Calculations on Pt3As2 [No. 72] with DFT-r2SCAN yield a calculated band-gap energy of 0.00 eV.

With r2SCAN+rVV10, we obtain for RbNp2SbS8 [No. 8] a calculated band-gap energy of 0.40 eV.

Calculations on LaRh6SiSb3 [No. 187] with DFT-r2SCAN yield a calculated band-gap energy of 0.00 eV.

Calculations on NaLaHgF6 [No. 143] with DFT-HSE06 yield a calculated band-gap energy of 5.39 eV.

With DFT-r2SCAN, we obtain for Sr8PtIn2 [C2/m] a calculated band-gap energy of 0.00 eV.

Calculations on CaAg2O4 [No. 88] with GW (G0W0@r2SCAN) yield a calculated band-gap energy of 2.42 eV.

With DFT-HSE06, we obtain for K3Tl2GaBr6 [No. 12] a calculated band-gap energy of 3.94 eV.

Calculations on Ca2Cu(PO4)2 [No. 12] with DFT-HSE06 yield a calculated band-gap energy of 4.21 eV.

Calculations on Ru2FeSi [No. 123] with DFT-HSE06 yield a calculated band-gap energy of 0.00 eV.

With DFT-HSE06, we obtain for Hf4Co4Si7 [No. 139] a calculated band-gap energy of 0.00 eV.

With DFT-r2SCAN, we obtain for La2PtGa7 [P4mm] a calculated band-gap energy of 0.00 eV.

With r2SCAN+rVV10, we obtain for Ag2SBr2 [C2/m] a calculated band-gap energy of 0.00 eV.